bare C54-TiSi2(001), (cyclopentadienyl)trimethoxohafnium adsorbed, 1.57 nm² cell by transition-state theory on r2SCAN+rVV10 (remark: not checked against measurements; the slab has a lower form) -> Arrhenius parameter Ea of molecular desorption at 250 °C 3.46 eV, log10 of the prefactor of molecular desorption in s⁻¹ at 250 °C 22.5, log10 of the rate coefficient for molecular desorption in s⁻¹ at 150 °C -18.8, log10 of the rate coefficient for molecular desorption in s⁻¹ at 250 °C -10.9, log10 of the rate coefficient for molecular desorption in s⁻¹ at 350 °C -5.5, log10 of the rate coefficient for molecular desorption in s⁻¹ at 450 °C -1.7